Calculated properties

formula & case & method & remark & shift of the top interface's electron barrier from the stoichiometric interface's [eV] \\
\hline
a shorted capacitor of polar (Pca21) Hf0.5Zr0.5O2 (001) between W(110) electrodes & 8 cation planes thick, ordered alloy, bcc W strained to fit the film, abrupt single-domain model, polarization counted from cubic fluorite, with Al in place of all the outermost cations and 1/2 O removed for each outermost cation at its top interface, polarized away from the top interface & PBEsol on r2SCAN+rVV10 geometries & not checked against measurements & 0.74 \\
(001)-oriented polar orthorhombic Hf0.5Zr0.5O2 (space group Pca2_1) between short-circuited (110)-oriented molybdenum electrodes & thickness: 8 cation planes, alloy: ordered, electrodes: bcc Mo strained to the film, model: abrupt, single-domain, P reference: cubic fluorite, top interface: 100% La on the outermost cation sites and 1/2 O removed per site, P direction: bottom to top & RPBE on r2SCAN+rVV10 geometries & not checked against measurements & 0.10 \\
(111)-oriented polar orthorhombic Hf0.5Zr0.5O2 (space group Pca2_1) between short-circuited (0001)-oriented ruthenium electrodes & 6-cation-layer ordered-alloy film, hcp Ru coherently strained to it, single domain, abrupt interfaces, cubic fluorite as the polarization reference, 1/4 O added at the top contact per cation of the outermost layer, polarized downward & RPBE on r2SCAN+rVV10 geometries & not checked against measurements & 0.08 \\